First-principles data

r2SCAN+rVV10 gives the removal of one surface atom as AlCl3(g) on initially bare amorphous Al2O3, after replacing 5.4 O per nm² by 2 Cl each (1.11 nm² cell) (remark: not checked against measurements; a rebuilt layer, which a real surface needn't reach; an upper bound; one patch of a glass that a learned potential made) a lowest removal energy found among the sites, with any ligands supplied by the surface of 1.48 eV.
RPBE//r2SCAN+rVV10 gives the removal of one surface atom as AlF3(g) on AlN(10-10), with one F on each top Al and one H on each top N, after replacing 4.3 N per nm² by 3 F each (0.93 nm² cell) (remark: not checked against measurements; a rebuilt layer, which a real surface needn't reach; an upper bound) a lowest removal energy found among the sites, with any ligands supplied by the surface of 1.46 eV.
HSE06//r2SCAN+rVV10 predicts that the removal of one surface atom as GeF(g) on Ge(100)-p(2×2) + 6.3 F/nm², adsorbed on the bare buckled-dimer surface (1.28 nm² cell) (remark: not checked against measurements; an upper bound) has a lowest removal energy found among the sites, with any ligands supplied by the surface of 4.21 eV.
RPBE//r2SCAN+rVV10 predicts that the removal of one surface atom as SiI4(g) on Si0.5Ge0.5(100)-(2×1) with one H per dimer atom, after substituting I for 4.9 H per nm² (1.23 nm² cell) (remark: not checked against measurements; an upper bound; one random arrangement of the alloy) has a lowest removal energy found among the sites, with any ligands supplied by the surface of 2.57 eV.
RPBE//r2SCAN+rVV10 predicts that the removal of one surface atom as SiBr2(g) on initially clean Si(100)-p(2×2) with buckled dimers after adsorption of 6.8 HBr molecules per nm² (1.18 nm² cell) (remark: not checked against measurements; a rebuilt layer, which a real surface needn't reach; an upper bound) has a lowest removal energy found among the sites, with any ligands supplied by the surface of 0.52 eV.
r2SCAN+rVV10 predicts that the removal of one surface atom as LaCl3(g) on rearranged hexagonal La2O3(0001) surface, hydroxylated with OH groups, with 7.5 Cl/nm² substituted one-for-one for OH (1.20 nm² cell) (remark: not checked against measurements; a rebuilt layer, which a real surface needn't reach; an upper bound) has a lowest removal energy found among the sites, with any ligands supplied by the surface of 5.68 eV.
r2SCAN+rVV10 gives the removal of one surface atom as ZnBr2(g) on initially bare wurtzite ZnO(10-10), after replacing 0.7 O per nm² by 2 Br each (1.34 nm² cell) (remark: not checked against measurements; an upper bound) a lowest removal energy found among the sites, with any ligands supplied by the surface of 3.85 eV.
r2SCAN+rVV10 predicts that the removal of one surface atom as TiCl4(g) on initially clean TiN(100) after adsorption of 11.2 Cl atoms per nm² (0.71 nm² cell) (remark: not checked against measurements; a rebuilt layer, which a real surface needn't reach; an upper bound) has a lowest removal energy found among the sites, with any ligands supplied by the surface of 1.58 eV.
r2SCAN+rVV10 gives the removal of one surface atom as H2O(g) on initially bare (110)-oriented rutile SnO2 after a surface uptake of 3.1 × 10¹⁴ HCl/cm² (1.29 nm² cell) (remark: not checked against measurements; an upper bound; sensitive to the slab's thickness) a lowest removal energy found among the sites, with any ligands supplied by the surface of 3.70 eV.
HSE06//r2SCAN+rVV10 predicts that the removal of one surface atom as InCl3(g) on hydroxylated bixbyite In2O3(111) (3.4 bridging OH nm⁻²) after exchange of 3.4 OH nm⁻² for Cl (1.78 nm² cell) (remark: not checked against measurements; an upper bound) has a lowest removal energy found among the sites, with any ligands supplied by the surface of 4.92 eV.
r2SCAN+rVV10 gives the removal of one surface atom as SiF(g) on 4H-SiC(0001), with one H on each top Si atom, after adsorbing 1.0 HF per nm² (0.98 nm² cell) (remark: not checked against measurements; a rebuilt layer, which a real surface needn't reach; an upper bound; on the hexagonally stacked one of this polytype's two terraces) a lowest removal energy found among the sites, with any ligands supplied by the surface of 9.69 eV.
r2SCAN+rVV10 predicts that the removal of one surface atom as H2O(g) on rearranged form of amorphous InGaZnO4 with OH, after adsorbing 6.9 HCl per nm² (1.16 nm² cell) (remark: not checked against measurements; a rebuilt layer, which a real surface needn't reach; an upper bound; one patch of a glass that a learned potential made) has a lowest removal energy found among the sites, with any ligands supplied by the surface of 0.76 eV.
rev-vdW-DF2//r2SCAN+rVV10 gives the removal of one surface atom as H2O(g) on rearranged bare monoclinic HfO2(001) after adsorption of 2.8 HF/nm² (1.05 nm² cell) (remark: not checked against measurements; a rebuilt layer, which a real surface needn't reach; an upper bound) a lowest removal energy found among the sites, with any ligands supplied by the surface of 1.96 eV.
rev-vdW-DF2//r2SCAN+rVV10 gives the removal of one surface atom as CuBr(g) on Cu(111) + 1.5 Br/nm² (adsorbed on the bare surface) (0.66 nm² cell) (remark: not checked against measurements; an upper bound) a lowest removal energy found among the sites, with any ligands supplied by the surface of 4.03 eV.
rev-vdW-DF2//r2SCAN+rVV10 gives the removal of one surface atom as RuBr4(g) on initially bare Ru(0001), after adsorbing 7.9 Br per nm² (0.76 nm² cell) (remark: not checked against measurements; an upper bound) a lowest removal energy found among the sites, with any ligands supplied by the surface of 8.04 eV.
rev-vdW-DF2//r2SCAN+rVV10 predicts that the removal of one surface atom as TiBr4(g) on initially bare rutile TiO2(110), after adsorbing 7.8 HBr per nm² (1.15 nm² cell) (remark: not checked against measurements; an upper bound; sensitive to the slab's thickness) has a lowest removal energy found among the sites, with any ligands supplied by the surface of 1.73 eV.
rev-vdW-DF2//r2SCAN+rVV10 predicts that the removal of one surface atom as Al(g) on Al(111) + 10.9 N/nm² (adsorbed on the bare surface) (0.83 nm² cell) (remark: not checked against measurements; a rebuilt layer, which a real surface needn't reach; an upper bound) has a lowest removal energy found among the sites, with any ligands supplied by the surface of 4.17 eV.
HSE06//r2SCAN+rVV10 predicts that the removal of one surface atom as NH3(g) on reorganized amorphous Si3N4 surface with NH2 and NH terminations after HCl adsorption to a coverage of 0.9 nm⁻² (1.16 nm² cell) (remark: not checked against measurements; a rebuilt layer, which a real surface needn't reach; an upper bound; one patch of a glass that a learned potential made) has a lowest removal energy found among the sites, with any ligands supplied by the surface of 2.92 eV.
RPBE//r2SCAN+rVV10 predicts that the removal of one surface atom as MoF6(g) on F-doped monolayer MoS2, F substituting for S at 11.5 nm⁻² (1.40 nm² cell) (remark: not checked against measurements; an upper bound) has a lowest removal energy found among the sites, with any ligands supplied by the surface of 9.06 eV.
r2SCAN+rVV10 predicts that the removal of one surface atom as H2O(g) on restructured β-Ga2O3(010) surface, fluorinated with terminal and bridge-bonded F, onto which 1.5 HF per nm² have been adsorbed (1.37 nm² cell) (remark: not checked against measurements; a rebuilt layer, which a real surface needn't reach; an upper bound) has a lowest removal energy found among the sites, with any ligands supplied by the surface of 1.73 eV.